crystal & symmetry & system & functional & remark & density of electronic states g(E) within roughly 0.2 eV on either side of the Fermi level [states/eV per atom] \\
\hline
TiWNi2Si2 & P2_1/m & (010) face, 9.0 Å slab & HSE & - & 0.390 \\
Ca4Pt3 & R-3m & (0001) surface, 7.9 Å film & MS-B86bl & - & 0.300 \\
VW3 & Fm-3m & (110) surface, 6.6 Å film & mBEEF & doubtful & 0.979 \\
Rh2ZnGe & Fm-3m & (110) face, 4.2 Å slab & optB88-vdW & - & 0.553 \\